Calculated properties

Compound, Space group, System, Theory, Result, experiment
La2PdPtGe4, Amm2, superlattice period 1 + 1, DFT (r2SCAN), density 8.536 g/cm³; mean distance to the nearest neighbour 2.692 Å; lattice constant a 4.418 Å; lattice constant b 4.412 Å; lattice constant c 17.36 Å; mean distance from Pt to its 5 nearest neighbours 2.521 Å, -
WNbSe2S2, P-6m2, superlattice period 2 + 2, r²SCAN+D3(BJ), density 6.940 g/cm³; mean distance to the nearest neighbour 2.500 Å; lattice constant a 3.315 Å; lattice constant c 12.54 Å; mean distance from S to its 3 nearest neighbours 2.467 Å; mean distance from Se to its 3 nearest neighbours 2.533 Å, -
Mn2FeIr2CoAlGa, Pmm2, superlattice period 1 + 1, DFT (r2SCAN), density 11.07 g/cm³; mean distance from Ga to its 8 nearest neighbours 2.587 Å; mean distance from Al to its 8 nearest neighbours 2.577 Å, -
β-HgS, F-43m, -, DFT (PBEsol), density 7.566 g/cm³; mean distance to the nearest neighbour 2.550 Å; lattice constant a 5.889 Å; mean distance from S to its 4 nearest neighbours 2.550 Å, "density = 7.7 g/cm³ (zincblende, 300 K), a = 5.852 Å (sphalerite, 298 K)"